Crystal & Symmetry & System & Theory & Result & experiment \\
\hline
MgIn2SnO6 & P-3m1, No. 164 & - & r2SCAN+D3(BJ) & theoretical lowest direct band-gap energy E_dir 0.567 eV & - \\
RuAsP & P2/m, No. 10 & - & mBJ & theoretical lowest direct band-gap energy E_dir 1.002 eV & - \\
Ag3HfCl7 & Cm, No. 8 & - & M06 & theoretical lowest direct band-gap energy E_dir 4.885 eV & - \\
C7H8O & P21, No. 4 & - & DFT-LDA & theoretical lowest direct band-gap energy E_dir 4.175 eV & - \\
Kr & Fm-3m & at 8 GPa & RS-DDH+SOC & theoretical lowest direct band-gap energy E_dir 10.82 eV & Kr (solid, Fm-3m) at ambient pressure: band gap 11.6 eV (single crystal) \\
InB3N4 & Cm & - & r2SCAN meta-GGA & theoretical lowest direct band-gap energy E_dir 0.523 eV & - \\
Ru2Ge3 & R-3c, No. 167 & +1% biaxial strain parallel to (10-10), zero out-of-plane strain & HSE06 hybrid DFT & theoretical lowest direct band-gap energy E_dir 1.118 eV; total energy per atom referenced to zero strain 3.923 meV atom⁻¹; mean in-plane stress (negative in compression) 3.761 GPa & unstrained Ru2Ge3 (tetragonal (high-temperature), P-4c2): band gap 0.34 eV (high-temperature phase, from resistivity, resistivity vs temperature) \\
MoW3Se7Te & P3m1, No. 156 & - & HSE12s & theoretical lowest direct band-gap energy E_dir 1.421 eV & - \\
C14H8Se2 & P21/c & at 1.5 GPa & DFT-LDA & theoretical lowest direct band-gap energy E_dir 2.258 eV & - \\
C12H4Br4O2 & P21/c, No. 14 & - & HSE06+D3(BJ) & theoretical lowest direct band-gap energy E_dir 1.742 eV & - \\
Ba2ZrS2Te2 & I4/mmm, No. 139 & +1.5% [001] uniaxial strain & HSE06 hybrid DFT & theoretical lowest direct band-gap energy E_dir 0.631 eV; total energy per atom referenced to zero strain 1.248 meV atom⁻¹; uniaxial tensile stress (negative in compression) 0.957 GPa & - \\
WMoAs2Br2 & P3m1 & +2% biaxial strain in the (0001) plane, other dimensions held & GW (G0W0@PBEsol) & theoretical lowest direct band-gap energy E_dir 1.189 eV & - \\
hexagonal InGaO3 & P63/mmc, No. 194 & +2.25% shear deformation between [1-100] and [0001] & M06-HF & theoretical lowest direct band-gap energy E_dir 11.68 eV & unstrained InGaO3 (β-Ga2O3 type, C2/m): band gap 3.3 eV (approximate) \\
Ta3SBr7 & Cm, No. 8 & -3% [010] uniaxial strain & rev-vdW-DF2 & theoretical lowest direct band-gap energy E_dir 0.813 eV & - \\
Cs2GeCl5Br & I4mm & -1.5% uniaxial strain along [001] & HSE06 hybrid DFT & theoretical lowest direct band-gap energy E_dir 3.252 eV; total energy per atom referenced to zero strain 0.261 meV atom⁻¹; uniaxial tensile stress (negative in compression) -0.143 GPa & - \\
Rb4KNaLi2Te4 & I-42m, No. 121 & - & HSE06 hybrid DFT & theoretical lowest direct band-gap energy E_dir 2.866 eV & - \\